crystal  system  method  remark  result
amorphous Nb2O5  reaction Nb-O + H2O → Nb-OH + H-O of one molecule with one Nb-O bond, at one 1.91 Å bond picked as typical, with the attacked Nb bonded to 5 O, and the leaving O to 2 Nb at an angle of 151° to the bond, before the molecule comes  r2SCAN+rVV10  a learned potential made the glass  net Bader charge of the niobium atom under attack 2.70 e; AIM charge on the departing oxygen atom -1.18 e
Cl-covered Ge(001)-2×1  reaction SiCl2(g) + Cl* → SiCl3* (insertion in a surface bond) at a surface Ge atom, 2.56 nm² cell  r2SCAN+rVV10  not checked against measurements  ΔE‡ (from the adsorbed state) 0.09 eV; ΔE‡ measured from the infinitely separated reactants -0.20 eV; reverse activation barrier E_a(rev) 2.04 eV; overall reaction barrier, maximum energy rise from any state to a subsequent state 0.09 eV
regular Si-O bond near the interface of SiO2 on the polar faces of GaN  1.3 Å into the amorphous SiO2 from interface 1, the Ga face, (0001), of GaN against SiO2, total charge 0, reaction: among the atoms of Si-O + H2, a step that breaks Ga-O and H-H and forms Ga-H and O-H  HISS  one path at one site in one model; not checked against measurements  ΔE_rxn 0.07 eV
hydroxylated MgO(111), with 13.1 bridging OH per nm²  band of the umbrella of CH3 bonded to Si (3 modes per cell) at the reacting site after the step O-H* + SiMe3(NMe2) → O-SiMe3* + HNMe2, simulation cell of 0.9 nm²  r2SCAN+rVV10  not checked against measurements; the product may have lower forms  infrared band strength per cell for out-of-plane polarisation 29 km/mol
bare Cu(111)  C atom (bonded to 3 H and Al; one of 2 alike) of intact adsorbed AlMe2F, coverage 1.14 per nm²  r2SCAN+rVV10  -  d_min(C–H) 1.09 Å; largest bonded C–H distance 1.10 Å; interatomic distance between bonded C and Al atoms 1.97 Å; vertical offset Δz from the highest non-H atom of the pre-adsorption surface 3.0 Å
isolated neutral Co–Ta atom pair  lowest-energy electronic state found  scalar-relativistic r2SCAN  -  energy of the highest occupied orbital at an internuclear distance of 1.3 Å -3.62 eV; energy of the highest occupied orbital at an internuclear distance of 1.4 Å -3.66 eV; energy of the highest occupied orbital at an internuclear distance of 1.5 Å -3.70 eV; energy of the highest occupied orbital at an internuclear distance of 1.6 Å -3.75 eV; energy of the highest occupied orbital at an internuclear distance of 1.8 Å -3.85 eV; energy of the highest occupied orbital at an internuclear distance of 2 Å -3.90 eV
single Cu adatom on 1 ML pseudomorphic Pt/Ru(0001)  -  transition-state theory on r2SCAN+rVV10  not checked against measurements; the added element's arrangement is assumed  per-path rate constant for hopping in the lowest-barrier direction at 25 °C 9.1e+09 s⁻¹; per-path rate constant for hopping in the lowest-barrier direction at 100 °C 2.7e+10 s⁻¹; per-path rate constant for hopping in the lowest-barrier direction at 250 °C 9.7e+10 s⁻¹
the reaction Ni(Me-amd)* → Ni* + Me-amd* on Al/Ni-terminated NiAl(110)  Me-amd: N,N'-dimethylacetamidinate  optB88-vdW//rev-vdW-DF2  this method puts whole depositions too far uphill  ΔE_r (each adsorbed species calculated separately) 0.21 eV